DFT results

| formula | space group | method | result |
|---|---|---|---|
| cubic Ta6WAl | Pm-3 | DFT (r2SCAN) | electric field gradient Vzz at Ta -26.0 ×10²¹ V/m²; asymmetry parameter of the electric field gradient at Ta 0.78; size of the Ta NMR quadrupolar coupling CQ 1993 MHz; highest Ta NQR frequency 400 MHz; electric field gradient Vzz at W 0.00 ×10²¹ V/m²; electric field gradient Vzz at Al 0.00 ×10²¹ V/m² |
| cubic Ti3VN | Pm-3m | DFT (r2SCAN) | electric field gradient Vzz at Ti -7.20 ×10²¹ V/m²; asymmetry parameter of the electric field gradient at Ti 0.00; size of the Ti NMR quadrupolar coupling CQ 43.0 MHz; highest Ti NQR frequency 9.21 MHz; electric field gradient Vzz at V 0.00 ×10²¹ V/m²; electric field gradient Vzz at N 0.00 ×10²¹ V/m² |
| triclinic BaSrCeBiO6 | P-1 | DFT (r2SCAN) | electric field gradient Vzz at Ba -5.56 ×10²¹ V/m²; asymmetry parameter of the electric field gradient at Ba 0.73; size of the Ba NMR quadrupolar coupling CQ 31.7 MHz; highest Ba NQR frequency 17.2 MHz; electric field gradient Vzz at Sr -7.05 ×10²¹ V/m²; asymmetry parameter of the electric field gradient at Sr 0.26 |
| monoclinic CuNb13O33 | C2/m | DFT (r2SCAN) | electric field gradient Vzz at Cu -9.44 ×10²¹ V/m²; asymmetry parameter of the electric field gradient at Cu 0.08; size of the Cu NMR quadrupolar coupling CQ 50.2 MHz; highest Cu NQR frequency 25.1 MHz |
| monoclinic CrSbBr6 | C2 | r2SCAN+U+rVV10 | electric field gradient Vzz at Cr -0.30 ×10²¹ V/m²; asymmetry parameter of the electric field gradient at Cr 0.18; size of the Cr NMR quadrupolar coupling CQ 1.07 MHz; highest Cr NQR frequency 0.539 MHz; electric field gradient Vzz at Sb 1.08 ×10²¹ V/m²; asymmetry parameter of the electric field gradient at Sb 0.48 |
| hexagonal Mg3PdGa3Si2 | P-62m | DFT (r2SCAN) | electric field gradient Vzz at Si -1.98 ×10²¹ V/m²; asymmetry parameter of the electric field gradient at Si 0.00 |
| tetragonal Cs3MnI5 | I4/mcm | r2SCAN+U+rVV10 | electric field gradient Vzz at Mn -0.67 ×10²¹ V/m²; asymmetry parameter of the electric field gradient at Mn 0.00; size of the Mn NMR quadrupolar coupling CQ 5.31 MHz; highest Mn NQR frequency 1.59 MHz |
| La6GeSe3S2 | C2/m | r2SCAN+rVV10 | electric field gradient Vzz at Ge 0.64 ×10²¹ V/m²; asymmetry parameter of the electric field gradient at Ge 0.88; size of the Ge NMR quadrupolar coupling CQ 3.05 MHz; highest Ge NQR frequency 0.474 MHz; electric field gradient Vzz at S -0.45 ×10²¹ V/m²; asymmetry parameter of the electric field gradient at S 0.37 |